r2SCAN run on InAl2P3 [C2/m, #12], pressure: 0.5 GPa (remark: doubtful) finished: electron band mass = 0.24 m₀
LDA run on Na2InBiI6 [R3, #146], +1% (0001) biaxial strain, out-of-plane dimension fixed (remark: doubtful) finished: electron band mass = 0.60 m₀